Calculated properties

TiMn₂Ge₂ (space group I4/mmm, tetragonal) | GGA-PBE | formation energy: -0.2 eV per atom
La(OH)₃·5H₂O (space group P1, triclinic) | r2SCAN+rVV10 | formation energy: -1.4 eV per atom
CsYO₂ (space group P6₃/mmc, hexagonal) | r2SCANh | formation energy: -2.9 eV per atom
Ti₂AgHg (space group P4/mmm, tetragonal) | optB86b-vdW | formation energy: 0.0 eV per atom
Mn₂OSe (space group P4/mmm, tetragonal) | r2SCAN+rVV10 | formation energy: -1.4 eV per atom
MnS (space group Pbcm) | r²SCAN | formation energy: -0.8 eV per atom [measured: MnS (Fm-3m): formation enthalpy -213.38 kJ/mol (298 K)]
Co₃NSe (space group Fd-3m, cubic) | GGA-PBEsol | formation energy: -0.1 eV per atom
BaBi₂SnS₅ (space group Cmcm, orthorhombic) | r²SCAN | formation energy: -0.9 eV per atom
VCrC₂ (space group P6₃/mmc, hexagonal) | r²SCAN | formation energy: -0.2 eV per atom
Ag₂PdBr₆ (space group R-3, rhombohedral) | r2SCAN+rVV10 | formation energy: -0.4 eV per atom
LuAsS (space group Pnma, orthorhombic) | r²SCAN | formation energy: -1.7 eV per atom
Ba2Mn4AsP3 (space group P4mm) | r²SCAN | formation energy: -1.0 eV per atom
AgBaCuO4 (space group C2/m) | r²SCAN | formation energy: -1.2 eV per atom
CsK₂Pd₂H₃ (space group I4/mmm, tetragonal) | r²SCAN | formation energy: -0.2 eV per atom
Sc₅MnSi₄ (space group C2/m, monoclinic) | GGA-PBE | formation energy: -0.7 eV per atom
CuGaF₆ (space group R-3, rhombohedral) | GGA-PBE | formation energy: -1.9 eV per atom
Na₂Ba₂V₃F₁₂ (space group R3, rhombohedral) | r2SCAN+U | formation energy: -3.3 eV per atom
K₂BeF₄ (space group Fddd, orthorhombic) | r²SCAN | formation energy: -3.3 eV per atom
2H beta-GaSe | r2SCAN+rVV10 | formation energy: -0.7 eV per atom [measured: GaSe (phase not stated): formation enthalpy -161.2 kJ/mol]
Ta₃WC₂As₂ (space group P3m1, trigonal) | r²SCAN | formation energy: -0.4 eV per atom
GdPt₂Si₂ (space group I4/mmm, tetragonal) | r²SCAN | formation energy: -1.1 eV per atom
C40 NbSi₂ (space group P6₂22, hexagonal) | GGA-PBE | formation energy: -0.6 eV per atom [measured: formation enthalpy -32.1 kcal/mol, or -0.464 eV/atom (298 K)]
CsLuHf₂O₆ (space group Immm, orthorhombic) | r2SCAN+rVV10 | formation energy: -3.5 eV per atom
LuNpF₈ (space group P422, tetragonal) | r²SCAN | formation energy: -3.9 eV per atom